Relaxed structures from a DFT study of these cases:
- an O dangling bond (backed by one Si) with added CH3 near the interface of SiO2 on the polar faces of 4H-SiC
- an O dangling bond (backed by one Si) near the interface of SiO2 on the polar faces of 4H-SiC

They can include metastable forms and reference structures, such as a clean host or a free molecule. Learned potentials proposed many of the starting structures, and made any amorphous part.

A periodic cell (C92H10O63Si120, charge +3, net moment 1 μB), relaxed in r2SCAN:
285
Lattice="11.0972 0 0 -0.4268 11.089 0 -0.8096 0.6209 25.9901" pbc="T T T"
C 4.062 4.63 0.522
C 4.93 1.633 0.644
C 3.178 7.622 0.62
C 10.855 0.109 0.747
C 7.965 1.036 0.72
C 0.959 5.282 0.698
C 6.17 6.855 0.696
C 8.284 9.024 0.689
C 2.322 10.559 0.746
C 1.889 2.382 0.752
C 10.013 3.04 0.769
C 7.03 3.881 0.77
C 9.199 6.043 0.781
C 0.193 8.287 0.791
C 5.308 9.812 0.773
Si 3.627 2.896 1.238
Si 2.763 5.865 1.175
Si 6.589 2.168 1.341
Si 5.74 5.129 1.3
Si 4.883 8.086 1.329
Si 1.907 8.825 1.335
Si 7.032 10.32 1.262
Si 1.46 0.658 1.367
Si 0.595 3.564 1.381
Si 8.735 4.298 1.385
Si -0.218 6.61 1.445
Si 7.851 7.339 1.353
Si 9.984 9.505 1.368
Si 4.034 11.042 1.352
Si 9.633 1.357 1.487
C 2.749 5.839 3.125
C 6.6 2.144 3.23
C 3.622 2.893 3.164
C 5.734 5.105 3.197
C 7.886 7.31 3.229
C 4.885 8.065 3.214
C 1.91 8.801 3.225
C 7.04 10.305 3.186
C 4.04 11.03 3.234
C 1.472 0.665 3.251
C 9.606 1.384 3.324
C 0.619 3.605 3.257
C 8.739 4.35 3.258
C -0.219 6.566 3.283
C 10.006 9.517 3.251
Si 3.188 1.173 3.847
Si 5.313 3.38 3.839
Si 2.341 4.119 3.818
Si 4.454 6.335 3.823
Si 6.595 8.568 3.833
Si 6.174 0.425 3.856
Si 0.213 1.89 3.915
Si 8.301 2.626 3.888
Si 10.446 4.836 3.89
Si 7.442 5.587 3.856
Si 1.503 7.073 3.851
Si 9.585 7.807 3.888
Si 3.612 9.305 3.858
Si 0.625 10.025 3.87
Si 8.731 10.75 3.893
C 5.318 3.375 5.743
C 2.341 4.118 5.735
C 4.459 6.333 5.731
C 1.492 7.067 5.748
C 6.599 8.556 5.736
C 6.176 0.416 5.753
C 3.189 1.166 5.75
C 0.205 1.893 5.793
C 8.302 2.629 5.774
C 10.444 4.844 5.774
C 7.448 5.589 5.753
C 9.59 7.802 5.77
C 3.612 9.298 5.753
C 0.627 10.025 5.765
C 8.731 10.755 5.778
Si 1.488 0.662 6.389
Si 9.586 1.396 6.389
Si 6.591 2.138 6.38
Si 3.616 2.884 6.373
Si 0.638 3.62 6.385
Si 8.732 4.355 6.377
Si 5.736 5.099 6.363
Si 2.764 5.836 6.373
Si -0.218 6.571 6.375
Si 7.875 7.318 6.365
Si 4.888 8.061 6.36
Si 1.911 8.793 6.378
Si 10.019 9.529 6.387
Si 7.021 10.274 6.384
Si 4.042 11.022 6.378
C 1.488 0.663 8.281
C 9.585 1.398 8.276
C 6.589 2.134 8.278
C 3.617 2.879 8.275
C 0.638 3.62 8.281
C 8.736 4.353 8.27
C 5.737 5.099 8.265
C 2.76 5.836 8.273
C -0.219 6.572 8.266
C 7.876 7.321 8.257
C 4.889 8.062 8.257
C 1.91 8.789 8.271
C 10.019 9.531 8.273
C 7.019 10.277 8.277
C 4.042 11.02 8.278
Si 7.877 0.912 8.905
Si 4.885 1.649 8.93
Si 1.919 2.389 8.909
Si 10.029 3.116 8.884
Si 7.019 3.858 8.868
Si 4.026 4.599 8.897
Si 1.059 5.342 8.906
Si 9.164 6.088 8.859
Si 6.162 6.834 8.869
Si 3.191 7.56 8.903
Si 0.203 8.296 8.891
Si 8.305 9.051 8.88
Si 5.312 9.783 8.906
Si 2.34 10.515 8.898
Si -0.651 11.259 8.89
C 7.88 0.917 10.817
C 1.925 2.391 10.817
C 10.037 3.108 10.798
C 7.022 3.856 10.77
C 4.016 4.598 10.812
C 1.056 5.337 10.822
C 9.156 6.084 10.759
C 6.16 6.837 10.77
C 3.194 7.56 10.814
C 0.198 8.287 10.789
C 8.304 9.063 10.781
C 5.312 9.785 10.814
C 2.339 10.512 10.784
C -0.65 11.259 10.779
C 4.884 1.651 10.871
Si 8.747 4.34 11.282
Si 5.726 5.098 11.319
Si 7.874 7.34 11.322
Si 1.492 0.655 11.388
Si 9.599 1.381 11.419
Si 6.604 2.142 11.445
Si 0.649 3.605 11.434
Si -0.236 6.564 11.398
Si 1.905 8.796 11.409
Si 10.026 9.536 11.387
Si 7.012 10.282 11.432
Si 3.606 2.892 11.509
Si 2.76 5.847 11.457
Si 4.89 8.072 11.45
Si 4.022 10.994 11.471
C 1.498 0.652 13.234
C 8.658 4.41 13.192
C 5.71 5.106 13.214
C -0.269 6.539 13.319
C 7.872 7.364 13.251
C 1.884 8.796 13.28
C 10.023 9.532 13.258
C 7.011 10.297 13.324
C 9.616 1.385 13.358
C 6.614 2.157 13.391
C 0.63 3.583 13.357
C 2.762 5.864 13.376
C 4.901 8.075 13.391
C 4.015 10.983 13.39
C 3.606 2.922 13.506
Si 7.385 5.665 13.456
Si 10.435 4.798 13.831
Si 8.355 2.627 13.866
Si 4.495 6.347 13.929
Si 1.439 7.103 13.923
Si 9.598 7.817 13.864
Si 0.628 10.031 13.883
Si 8.736 10.732 13.925
Si 6.142 0.41 13.982
Si 3.163 1.133 13.982
Si 0.252 1.824 13.953
Si 5.369 3.419 13.987
Si 6.611 8.587 13.974
Si 3.546 9.238 14.034
Si 2.27 4.195 14.086
C 9.055 4.065 14.844
H 1.243 7.192 15.362
O 4.83 6.194 15.526
O 9.478 7.905 15.484
O 0.675 10.158 15.524
O 6.029 0.455 15.587
O 2.94 0.99 15.601
O 0.417 1.566 15.561
O 5.707 3.725 15.572
H 8.459 4.631 15.569
O 6.959 8.574 15.59
O 3.338 8.981 15.643
O 8.736 10.497 15.553
O 1.903 4.517 15.684
Si 1.498 0.505 16.217
Si 8.456 9.002 16.153
H -0.625 3.398 16.539
Si 5.224 4.963 16.524
O 2.505 6.782 17.023
Si 2.431 5.177 17.112
Si 3.093 8.291 17.115
Si 6.195 0.769 17.16
O 7.461 1.761 17.295
O 3.885 4.497 17.275
H 0.698 2.81 17.534
C -0.343 3.098 17.547
O 4.879 1.527 17.736
O 6.222 5.398 17.7
O 8.729 8.957 17.711
O 4.552 8.208 17.777
O 1.169 11.507 17.816
O 6.047 10.431 17.869
O 10.003 1.978 17.974
O 2.09 9.132 18.062
H -0.469 3.945 18.206
Si 8.487 2.238 18.449
O 1.665 4.785 18.472
O 8.362 3.84 18.659
O 8.875 6.497 18.744
Si 5.551 9.104 18.664
Si 1.457 10.345 18.945
Si 8.356 8.016 18.978
O 6.751 8.121 19.089
Si 4.547 2.268 19.151
O 2.982 2.651 19.289
Si 5.792 5.132 19.298
O 5.461 3.555 19.416
Si 8.543 5.149 19.596
O 0.041 10.025 19.639
Si 1.942 3.79 19.744
H 4.664 5.973 19.688
O 8.124 1.373 19.765
O 4.794 9.586 19.985
O 0.543 3.123 20.224
O 7.08 5.414 20.244
O 2.473 10.73 20.163
O 4.966 1.201 20.279
O 9.034 8.614 20.297
O 9.701 4.891 20.683
Si 4.025 10.814 20.673
Si 10.088 9.713 20.828
O 2.5 4.642 21.023
Si 8.655 1.163 21.279
Si -0.552 3.653 21.311
O 9.26 11.004 21.338
O 9.504 2.489 21.689
O 1.063 6.711 21.774
O -0.218 9.05 22.076
O 7.345 0.945 22.225
Si 1.637 5.266 22.248
O 4.485 10.716 22.224
O 0.354 4.271 22.533
Si 0.198 7.664 22.755
Si 5.612 11.532 23.067
O 9.958 6.821 23.194
O 2.471 5.539 23.608
O 5.237 1.576 23.867
O 8.824 4.461 24.093
O 1.128 7.942 24.06
O 4.088 3.706 24.219
O 9.766 2.028 24.298
O 5.077 5.98 24.322
O 3.947 8.183 24.265
O 6.702 8.219 24.286
O 2.41 10.122 24.334
O 8.709 10.369 24.325
O 6.146 10.624 24.287
O 0.003 11.225 24.324
O 2.614 1.59 24.362
Si 9.583 5.875 24.43
Si 3.673 5.177 24.626
Si 4.067 2.21 24.743
Si 5.327 7.506 24.808
Si 2.45 8.564 24.751
Si 7.316 9.665 24.815
Si 1.504 11.318 24.886
Si 9.636 11.62 24.864
Si 8.798 3.111 25.027
O 7.451 2.125 25.323
O -0.113 5.717 25.292
O 8.568 6.762 25.365
H 1.001 3.018 25.646
H 6.252 4.491 25.665
H -0.636 8.854 25.686
H 4.468 10.441 25.67

A periodic cell (C92H10O63Si120, charge +1, net moment 1 μB), relaxed in r2SCAN:
285
Lattice="11.0972 0 0 -0.4268 11.089 0 -0.8096 0.6209 25.9901" pbc="T T T"
C 4.066 4.632 0.524
C 4.93 1.635 0.646
C 3.172 7.622 0.626
C 7.961 1.038 0.733
C 0.972 5.3 0.724
C 6.158 6.86 0.7
C 8.274 9.025 0.694
C 10.849 0.111 0.754
C 1.887 2.382 0.756
C 10.014 3.049 0.779
C 7.034 3.888 0.776
C 9.182 6.064 0.813
C 0.182 8.286 0.798
C 5.304 9.813 0.78
C 2.317 10.557 0.752
Si 3.626 2.896 1.236
Si 2.754 5.851 1.17
Si 6.596 2.173 1.341
Si 5.742 5.128 1.297
Si 7.853 7.319 1.346
Si 4.878 8.082 1.329
Si 1.895 8.815 1.335
Si 7.033 10.318 1.265
Si 1.458 0.659 1.369
Si 0.605 3.577 1.376
Si 8.739 4.314 1.387
Si -0.226 6.583 1.43
Si 9.981 9.498 1.366
Si 4.033 11.04 1.353
Si 9.633 1.363 1.487
C 2.751 5.839 3.129
C 6.596 2.148 3.233
C 3.62 2.895 3.165
C 5.733 5.108 3.199
C 7.877 7.314 3.233
C 4.88 8.067 3.217
C 1.905 8.8 3.226
C 7.035 10.308 3.191
C 4.036 11.032 3.235
C 1.468 0.666 3.252
C 9.602 1.386 3.326
C 0.618 3.606 3.26
C 8.737 4.352 3.264
C -0.222 6.567 3.287
C 9.999 9.518 3.253
Si 3.185 1.173 3.845
Si 5.312 3.383 3.838
Si 2.338 4.121 3.818
Si 4.451 6.335 3.821
Si 1.495 7.067 3.846
Si 6.595 8.566 3.832
Si 6.172 0.428 3.853
Si 0.21 1.893 3.913
Si 8.299 2.63 3.887
Si 10.445 4.839 3.889
Si 7.441 5.59 3.854
Si 9.582 7.8 3.881
Si 3.607 9.303 3.854
Si 0.62 10.022 3.866
Si 8.728 10.75 3.891
C 3.186 1.167 5.749
C 5.315 3.377 5.744
C 2.338 4.118 5.737
C 4.458 6.334 5.732
C 1.489 7.066 5.748
C 6.596 8.558 5.738
C 6.173 0.419 5.753
C 0.202 1.893 5.793
C 8.299 2.63 5.777
C 10.441 4.843 5.777
C 7.445 5.59 5.754
C 9.586 7.802 5.768
C 3.61 9.299 5.752
C 0.624 10.024 5.762
C 8.728 10.756 5.779
Si 1.485 0.662 6.385
Si 9.583 1.398 6.389
Si 6.588 2.141 6.381
Si 3.614 2.886 6.372
Si 0.634 3.621 6.386
Si 8.729 4.357 6.381
Si 5.735 5.101 6.366
Si 2.761 5.838 6.371
Si -0.223 6.572 6.375
Si 7.872 7.319 6.367
Si 4.886 8.062 6.359
Si 1.908 8.792 6.374
Si 10.015 9.527 6.383
Si 7.018 10.276 6.382
Si 4.04 11.023 6.375
C 1.486 0.662 8.275
C 9.583 1.401 8.277
C 6.588 2.138 8.28
C 3.616 2.878 8.272
C 0.633 3.619 8.282
C 8.732 4.355 8.272
C 5.736 5.099 8.266
C 2.758 5.836 8.27
C -0.225 6.571 8.267
C 7.873 7.32 8.258
C 4.887 8.062 8.255
C 1.907 8.789 8.269
C 10.017 9.53 8.267
C 7.016 10.278 8.273
C 4.04 11.02 8.276
Si 7.874 0.913 8.904
Si 4.885 1.651 8.928
Si 1.918 2.389 8.905
Si 10.021 3.123 8.896
Si 7.02 3.862 8.884
Si 4.026 4.6 8.899
Si 1.055 5.343 8.905
Si 9.157 6.086 8.874
Si 6.161 6.833 8.877
Si 3.189 7.559 8.9
Si 0.199 8.294 8.889
Si 8.302 9.05 8.881
Si 5.311 9.782 8.903
Si 2.338 10.514 8.894
Si -0.654 11.258 8.884
C 7.879 0.917 10.811
C 1.925 2.388 10.808
C 10.026 3.118 10.809
C 7.022 3.86 10.783
C 4.02 4.599 10.801
C 1.053 5.337 10.816
C 9.15 6.081 10.771
C 6.157 6.837 10.768
C 3.192 7.559 10.809
C 0.195 8.283 10.786
C 8.301 9.06 10.768
C 5.31 9.784 10.81
C 2.339 10.509 10.78
C -0.649 11.257 10.77
C 4.885 1.65 10.868
Si 1.491 0.653 11.38
Si 9.6 1.38 11.409
Si 6.607 2.147 11.446
Si 0.648 3.603 11.425
Si 8.732 4.353 11.354
Si 5.734 5.106 11.356
Si 2.76 5.841 11.445
Si -0.245 6.558 11.4
Si 7.865 7.334 11.355
Si 4.893 8.066 11.446
Si 1.903 8.791 11.403
Si 10.018 9.532 11.377
Si 7.016 10.28 11.421
Si 3.607 2.897 11.497
Si 4.024 10.993 11.465
C 1.499 0.647 13.227
C 5.706 5.111 13.201
C 7.865 7.376 13.217
C 10.025 9.526 13.249
C 9.622 1.368 13.334
C 0.646 3.577 13.341
C 8.649 4.417 13.252
C -0.273 6.532 13.322
C 1.884 8.792 13.276
C 7.01 10.302 13.315
C 6.618 2.157 13.393
C 2.754 5.862 13.362
C 4.899 8.072 13.388
C 4.016 10.98 13.386
C 3.608 2.916 13.491
Si 10.438 4.777 13.825
Si 7.366 5.692 13.786
Si 9.571 7.807 13.847
Si 0.251 1.823 13.937
Si 8.373 2.618 13.857
Si 4.495 6.33 13.908
Si 1.432 7.095 13.911
Si 0.625 10.025 13.871
Si 8.739 10.727 13.906
Si 6.146 0.414 13.97
Si 3.165 1.133 13.967
Si 5.37 3.439 13.967
Si 6.625 8.58 13.951
Si 3.55 9.231 14.023
Si 2.279 4.19 14.066
C 9.147 3.965 14.874
H 1.254 7.185 15.353
O 4.773 6.192 15.525
O 9.483 7.912 15.475
O 0.677 10.154 15.517
O 8.738 10.501 15.539
O 6.03 0.448 15.581
O 2.942 0.99 15.591
O 0.418 1.563 15.55
O 5.663 3.7 15.573
H 8.553 4.532 15.595
O 6.952 8.59 15.581
O 3.338 8.985 15.641
O 1.937 4.505 15.679
Si 8.454 9.002 16.131
Si 1.5 0.503 16.198
H -0.583 3.369 16.546
Si 5.233 4.97 16.501
O 2.491 6.784 17.036
Si 6.19 0.767 17.148
Si 2.447 5.175 17.103
Si 3.092 8.288 17.104
O 7.452 1.761 17.302
O 3.906 4.522 17.306
H 0.714 2.77 17.569
C -0.324 3.071 17.557
O 4.872 1.521 17.731
O 6.236 5.399 17.682
O 8.725 8.962 17.695
O 4.548 8.206 17.778
O 1.172 11.504 17.803
O 6.041 10.434 17.871
O 10.001 1.959 17.975
O 2.095 9.132 18.062
H -0.454 3.918 18.214
Si 8.488 2.234 18.446
O 1.666 4.777 18.458
O 8.378 3.838 18.652
O 8.885 6.501 18.739
Si 5.551 9.103 18.657
Si 1.464 10.349 18.936
Si 8.36 8.021 18.959
Si 4.554 2.27 19.142
O 6.754 8.121 19.081
O 2.991 2.655 19.296
Si 5.8 5.129 19.272
O 5.478 3.55 19.405
Si 8.553 5.149 19.585
O 0.053 10.031 19.644
Si 1.946 3.797 19.738
H 4.676 5.967 19.677
O 8.124 1.378 19.768
O 4.801 9.585 19.985
O 0.551 3.123 20.222
O 7.085 5.412 20.226
O 2.484 10.737 20.152
O 4.976 1.203 20.27
O 9.037 8.623 20.278
O 9.708 4.89 20.675
Si 4.036 10.817 20.67
Si 10.092 9.712 20.827
O 2.501 4.657 21.012
Si 8.659 1.165 21.281
Si -0.543 3.655 21.311
O 9.263 11.005 21.331
O 9.514 2.489 21.683
O 1.055 6.713 21.775
O -0.226 9.041 22.074
O 7.347 0.95 22.222
Si 1.642 5.274 22.249
O 4.495 10.722 22.219
O 0.368 4.267 22.526
Si 0.187 7.656 22.77
Si 5.615 11.543 23.076
O 9.956 6.814 23.206
O 2.486 5.549 23.597
O 5.231 1.594 23.851
O 8.833 4.462 24.094
O 1.125 7.94 24.063
O 4.072 3.707 24.218
O 9.767 2.034 24.302
O 5.075 5.984 24.322
O 3.935 8.179 24.267
O 6.676 8.242 24.277
O 2.397 10.118 24.335
O 8.701 10.379 24.326
O 6.148 10.645 24.295
O -0.002 11.232 24.328
O 2.618 1.581 24.362
Si 9.586 5.882 24.47
Si 3.672 5.181 24.638
Si 4.065 2.213 24.752
Si 5.32 7.51 24.819
Si 2.442 8.562 24.767
Si 7.31 9.67 24.828
Si 1.498 11.316 24.898
Si 9.63 11.627 24.877
Si 8.801 3.122 25.039
O 7.455 2.132 25.324
O -0.098 5.668 25.285
O 8.541 6.761 25.355
H 1 3.017 25.651
H 6.257 4.501 25.671
H -0.647 8.857 25.693
H 4.464 10.442 25.677

A periodic cell (C92H10O63Si120, charge +2), relaxed in HSE06:
285
Lattice="11.0972 0 0 -0.4268 11.089 0 -0.8096 0.6209 25.9901" pbc="T T T"
C 4.067 4.631 0.538
C 3.173 7.622 0.644
C 7.967 1.044 0.747
C 4.936 1.634 0.665
C 0.972 5.299 0.737
C 6.158 6.861 0.72
C 8.274 9.03 0.714
C 10.853 0.114 0.779
C 1.892 2.381 0.778
C 10.018 3.05 0.807
C 7.037 3.889 0.797
C 9.187 6.065 0.823
C 0.185 8.288 0.82
C 5.309 9.815 0.797
C 2.32 10.558 0.775
Si 3.632 2.896 1.25
Si 2.755 5.85 1.183
Si 5.743 5.128 1.31
Si 4.88 8.083 1.342
Si 7.037 10.325 1.281
Si 1.462 0.66 1.388
Si 6.6 2.174 1.36
Si 0.61 3.578 1.395
Si 8.741 4.317 1.403
Si -0.223 6.583 1.447
Si 7.856 7.32 1.357
Si 1.898 8.816 1.351
Si 9.983 9.499 1.382
Si 4.037 11.041 1.368
Si 9.636 1.363 1.509
C 2.754 5.839 3.141
C 3.624 2.895 3.179
C 5.734 5.108 3.213
C 7.88 7.315 3.246
C 4.883 8.068 3.231
C 1.909 8.801 3.243
C 7.038 10.309 3.206
C 1.472 0.665 3.271
C 9.606 1.386 3.348
C 6.599 2.149 3.251
C 0.622 3.606 3.278
C 8.74 4.354 3.281
C -0.218 6.567 3.304
C 10.002 9.518 3.27
C 4.04 11.033 3.251
Si 5.315 3.384 3.845
Si 2.343 4.121 3.825
Si 4.453 6.336 3.826
Si 6.598 8.567 3.836
Si 6.175 0.427 3.862
Si 3.189 1.175 3.853
Si 0.214 1.893 3.923
Si 8.302 2.63 3.895
Si 10.449 4.84 3.897
Si 7.443 5.591 3.86
Si 1.499 7.068 3.853
Si 9.585 7.8 3.888
Si 3.611 9.304 3.862
Si 0.623 10.022 3.875
Si 8.73 10.749 3.901
C 2.343 4.119 5.745
C 4.46 6.335 5.739
C 6.598 8.559 5.745
C 6.176 0.418 5.762
C 3.189 1.167 5.759
C 0.205 1.893 5.804
C 8.302 2.63 5.786
C 5.318 3.377 5.753
C 10.446 4.843 5.786
C 7.448 5.59 5.763
C 1.494 7.067 5.756
C 9.589 7.802 5.778
C 3.612 9.3 5.761
C 0.627 10.024 5.774
C 8.731 10.755 5.789
Si 1.489 0.662 6.387
Si 9.586 1.397 6.386
Si 6.59 2.139 6.378
Si 3.617 2.885 6.372
Si 0.64 3.621 6.383
Si 8.733 4.356 6.375
Si 5.737 5.102 6.361
Si 2.765 5.838 6.37
Si -0.217 6.572 6.37
Si 7.875 7.32 6.361
Si 4.889 8.063 6.356
Si 1.912 8.793 6.375
Si 10.018 9.527 6.383
Si 7.02 10.275 6.382
Si 4.042 11.023 6.376
C 1.489 0.662 8.282
C 9.586 1.397 8.277
C 6.589 2.134 8.28
C 3.619 2.877 8.276
C 0.64 3.619 8.282
C 8.737 4.353 8.272
C 5.737 5.099 8.267
C 2.761 5.836 8.274
C -0.218 6.572 8.266
C 7.876 7.322 8.258
C 4.889 8.062 8.258
C 1.912 8.789 8.272
C 10.02 9.53 8.273
C 7.019 10.278 8.279
C 4.043 11.02 8.279
Si 9.165 6.089 8.849
Si 7.878 0.912 8.898
Si 4.886 1.648 8.924
Si 1.921 2.388 8.902
Si 10.031 3.115 8.875
Si 7.02 3.858 8.86
Si 4.026 4.598 8.889
Si 1.06 5.342 8.898
Si 6.163 6.834 8.86
Si 3.192 7.56 8.895
Si 0.205 8.296 8.882
Si 8.305 9.052 8.871
Si 5.313 9.783 8.899
Si 2.342 10.514 8.89
Si -0.65 11.258 8.881
C 9.158 6.083 10.749
C 7.882 0.917 10.811
C 1.928 2.389 10.809
C 10.04 3.105 10.79
C 7.023 3.856 10.762
C 4.016 4.595 10.803
C 1.058 5.335 10.814
C 6.161 6.836 10.763
C 3.196 7.558 10.807
C 0.2 8.285 10.78
C 8.305 9.065 10.772
C 5.313 9.784 10.809
C 2.342 10.51 10.779
C -0.648 11.258 10.771
C 4.885 1.649 10.866
Si 8.751 4.338 11.262
Si 5.725 5.096 11.299
Si 7.877 7.342 11.301
Si 1.494 0.653 11.373
Si 9.602 1.378 11.405
Si 6.605 2.141 11.431
Si 0.651 3.602 11.418
Si 2.761 5.845 11.44
Si -0.234 6.562 11.38
Si 4.891 8.071 11.438
Si 1.908 8.794 11.394
Si 10.028 9.534 11.369
Si 7.013 10.283 11.418
Si 3.607 2.89 11.497
Si 4.025 10.992 11.462
C 1.5 0.649 13.219
C 8.658 4.41 13.17
C 5.71 5.104 13.196
C 7.874 7.363 13.229
C 10.025 9.529 13.241
C 9.618 1.379 13.344
C 0.632 3.579 13.342
C -0.267 6.535 13.299
C 1.886 8.793 13.265
C 7.012 10.297 13.312
C 6.616 2.157 13.375
Si 7.385 5.665 13.413
C 2.765 5.862 13.357
C 4.902 8.074 13.378
C 4.018 10.98 13.383
C 3.606 2.92 13.492
Si 8.357 2.624 13.836
Si 10.437 4.795 13.803
Si 9.6 7.812 13.838
Si 0.254 1.819 13.937
Si 4.498 6.344 13.908
Si 1.441 7.097 13.901
Si 0.63 10.029 13.862
Si 8.738 10.725 13.907
Si 6.145 0.412 13.971
Si 3.162 1.13 13.966
Si 5.37 3.42 13.966
Si 6.615 8.583 13.95
Si 3.546 9.234 14.021
Si 2.272 4.195 14.064
C 9.042 4.074 14.792
H 1.246 7.179 15.341
O 0.421 1.558 15.543
O 5.704 3.728 15.549
H 8.454 4.635 15.523
O 4.834 6.189 15.504
O 9.482 7.891 15.456
O 0.675 10.154 15.501
O 8.741 10.478 15.531
O 6.043 0.474 15.576
O 2.936 0.984 15.583
O 6.967 8.562 15.563
O 3.337 8.974 15.63
O 1.908 4.522 15.659
Si 8.461 8.983 16.126
Si 1.497 0.496 16.197
H 10.445 3.393 16.503
Si 5.223 4.962 16.503
O 2.504 6.782 17.001
Si 2.429 5.178 17.087
Si 3.087 8.291 17.103
Si 6.186 0.774 17.154
O 7.447 1.76 17.317
O 3.882 4.503 17.251
H 0.673 2.822 17.501
C -0.369 3.102 17.511
O 4.868 1.53 17.723
O 6.216 5.386 17.683
O 8.73 8.924 17.681
O 4.537 8.22 17.78
O 1.165 11.485 17.795
O 9.987 1.991 17.947
O 6.025 10.433 17.853
O 2.075 9.119 18.048
H -0.493 3.956 18.161
O 1.66 4.785 18.441
Si 8.485 2.236 18.459
O 8.357 3.835 18.676
Si 5.545 9.111 18.66
O 8.866 6.487 18.762
Si 1.456 10.334 18.937
Si 8.353 8.011 18.966
Si 4.529 2.27 19.137
O 6.75 8.13 19.068
O 2.969 2.661 19.273
Si 5.78 5.125 19.279
O 5.445 3.553 19.398
Si 8.53 5.141 19.614
O 0.051 10.021 19.65
Si 1.932 3.805 19.726
H 4.655 5.972 19.662
O 8.152 1.367 19.773
O 4.809 9.595 19.988
O 2.485 10.716 20.14
O 0.53 3.147 20.194
O 7.057 5.409 20.236
O 4.948 1.204 20.259
O 9.032 8.626 20.271
O 9.676 4.876 20.706
Si 4.03 10.818 20.672
Si -1.004 9.698 20.835
O 2.497 4.658 20.994
Si 8.67 1.153 21.291
Si -0.546 3.649 21.315
O 9.264 10.987 21.34
O 9.535 2.467 21.692
O 1.061 6.7 21.789
O -0.228 9.014 22.072
O 7.349 0.947 22.218
Si 1.651 5.26 22.248
O 4.497 10.735 22.215
O 0.382 4.25 22.516
Si 0.196 7.642 22.784
Si 5.621 11.544 23.078
O 9.971 6.801 23.234
O 2.498 5.52 23.595
O 5.237 1.587 23.864
O 8.836 4.461 24.13
O 1.139 7.936 24.068
O 4.097 3.705 24.244
O 9.759 2.032 24.329
O 5.074 5.989 24.342
O 3.938 8.184 24.291
O 6.679 8.242 24.308
O 6.157 10.642 24.292
O 2.629 1.582 24.387
O 2.392 10.119 24.358
O 8.707 10.38 24.359
O 0.001 11.245 24.356
Si 9.592 5.878 24.498
Si 3.679 5.176 24.649
Si 4.077 2.21 24.768
Si 5.319 7.513 24.84
Si 2.445 8.565 24.783
Si 7.312 9.674 24.846
Si 1.502 11.321 24.92
Si 9.633 11.63 24.903
Si 8.802 3.12 25.069
O -0.098 5.668 25.319
O 7.458 2.135 25.364
O 8.553 6.759 25.383
H 1.004 3.012 25.674
H 6.258 4.502 25.692
H -0.644 8.861 25.716
H 4.471 10.444 25.694
